Calculated properties

When ZnSrBaP₂ (space group Cmc2₁) is calculated with r2SCAN+rVV10, the mean on-site force constant Φii of Ba is 70 N/m, the mean on-site force constant Φii of Sr is 100 N/m, the mean on-site force constant Φii of Zn is 66 N/m and the mean on-site force constant Φii of P is 99 N/m. We ran r2SCAN+rVV10 on SnCs₂SbH (space group P2₁/m) and found that its phonon cut-off frequency ν_max is 1494 cm-1 and its frequency of the uppermost LO branch as q → 0 is 1493 cm-1.